Simulation summary

Cr monomer on the bare TiN(111) surface with Ti termination | RPBE (remark: the same calculation in r2SCAN+rVV10 missed its lab check on metal adatoms; the program warned about an electronic state; the slab's magnetism may be an artefact) | energy change on adsorbing an isolated atom on the surface (negative if bound): -2.762 eV
isolated Ru adatom on Ru(0001) with 0.25 ML S | RPBE (remark: the same calculation in r2SCAN+rVV10 missed its lab check on metal adatoms; functionals disagree on its spin; the added element's arrangement is assumed) | energy change on adsorbing an isolated atom on the surface (negative if bound): -4.424 eV
single P adatom on one-layer MoS₂ | HSE06+D3(BJ)//r²SCAN+rVV10 (remark: not checked against measurements) | energy change on adsorbing an isolated atom on the surface (negative if bound): -0.873 eV
isolated Cu adatom on Cu(100) with in-surface Pd at a concentration of 1/4 ML | PBEsol (remark: the same calculation in r2SCAN+rVV10 missed its lab check on metal adatoms; the added element's arrangement is assumed) | energy change on adsorbing an isolated atom on the surface (negative if bound): -3.373 eV